Computed values

| formula | functional | remark | result |
|---|---|---|---|
| amorphous Ga0.8Sr0.2O1.4 on GaN | r2SCAN with hybrid band edges | a learned potential made the glass; this method failed a lab check: barrier for electrons | conduction-band offset ΔEc (Ga0.8Sr0.2O1.4 relative to GaN) 0.726 eV |
| Li(110) (Im-3m)/MoC(11-20) (P-6m2) | r2SCAN+rVV10 | - | work of separation (WoS) 2.42 J m-2; shortest distance across the interface 2.24 Å; work function of Li minus that of MoC -1.03 eV |